Simulation summary

According to r2SCAN meta-GGA, Ge₅Pb [Imm2] has a density of states within about 0.2 eV of the Fermi level of 0.052 states/eV per atom. According to r2SCAN meta-GGA, Zr4PdAu [I422] has a density of states within about 0.2 eV of the Fermi level of 0.925 states/eV per atom. According to WC, Heusler AlFe₂Ti has a density of states within about 0.2 eV of the Fermi level of 0.898 states/eV per atom, a mean Fermi velocity of 2.121 10⁵ m/s, a spin polarisation near the Fermi level of -74.70 % and a largest spin moment on one atom of 0.569 μB. According to r2SCAN meta-GGA, GePdSi [I4mm] has a density of states within about 0.2 eV of the Fermi level of 0.441 states/eV per atom and a mean Fermi velocity of 8.654 10⁵ m/s. At the optB86b-vdW level, MoSSe [P21/m] (on the lattice of ZrSSe) shows a density of states within about 0.2 eV of the Fermi level of 0.849 states/eV per atom. According to LDA (VWN), CoTa₂V₃ [R3̄m] has a density of states within about 0.2 eV of the Fermi level of 1.206 states/eV per atom. At the TPSS level, rocksalt BiSe shows a density of states within about 0.2 eV of the Fermi level of 0.733 states/eV per atom and a mean Fermi velocity of 9.331 10⁵ m/s. At the r2SCAN+rVV10 level, PbZr₃ [P6₃/mmc] (on the lattice of Zr3Ga) shows a density of states within about 0.2 eV of the Fermi level of 0.726 states/eV per atom. At the HSE06 hybrid DFT level, P₃Sc₄Se [Pm3̄m] shows a density of states within about 0.2 eV of the Fermi level of 0.172 states/eV per atom. At the r2SCAN meta-GGA level, CuHfNi [I4mm] (on the lattice of HfPdNi) shows a density of states within about 0.2 eV of the Fermi level of 0.379 states/eV per atom, a mean Fermi velocity of 4.990 10⁵ m/s, a Drude plasma energy (mean over directions) of 4.278 eV, a Drude plasma energy (in the basal plane) of 4.530 eV, a Drude plasma energy (along c) of 3.721 eV and a resistivity times mean free path, ρλ (mean over directions) of 14.69 10⁻¹⁶ Ω m². At the r2SCAN+SOC level, CrV₃ [P4/mmm] shows a density of states within about 0.2 eV of the Fermi level of 1.409 states/eV per atom. According to SOGGA, Ag₄Br₂ClH [P2/m] has a density of states within about 0.2 eV of the Fermi level of 0.028 states/eV per atom. At the HSE06+D3(BJ) level, Hf₃Se₂Te₄ [P3̄m1] shows a density of states within about 0.2 eV of the Fermi level of 0.186 states/eV per atom. At the LDA (VWN) level, AuCu₂Y₃ [P4/mmm] shows a density of states within about 0.2 eV of the Fermi level of 0.595 states/eV per atom. At the WC level, Au₂SbSn [R3m] shows a density of states within about 0.2 eV of the Fermi level of 0.453 states/eV per atom and a mean Fermi velocity of 9.533 10⁵ m/s. At the r2SCAN meta-GGA level, AlGaPt₂Zr₂ [P6̄m2] shows a density of states within about 0.2 eV of the Fermi level of 0.567 states/eV per atom, a Drude plasma energy (mean over directions) of 5.489 eV, a Drude plasma energy (in the basal plane) of 3.664 eV, a Drude plasma energy (along c) of 7.971 eV, a resistivity times mean free path, ρλ (mean over directions) of 9.916 10⁻¹⁶ Ω m² and a resistivity times mean free path, ρλ (in the basal plane) of 22.16 10⁻¹⁶ Ω m².